{"compound": "BaSrCdAs2", "space_group": "Cmc21", "system": "-3% biaxial strain in the (001) plane", "method": "HSE06", "cell length a [Å]": 4.409, "b lattice parameter [Å]": 17.10, "c-axis length [Å]": 7.895, "crystal density [g/cm³]": 5.437, "nearest-neighbor distance averaged over all atoms [Å]": 2.876, "min. Sr–1NN distance [Å]": 3.050}
{"compound": "BeCd2Te3", "space_group": "P3m1", "system": "+1.2% (0001) biaxial strain", "method": "r²SCAN", "cell length a [Å]": 4.466, "c-axis length [Å]": 21.84, "crystal density [g/cm³]": 5.427, "nearest-neighbor distance averaged over all atoms [Å]": 2.653, "min. Cd–1NN distance [Å]": 2.799, "maximum first-shell bond length around cadmium [Å]": 2.819}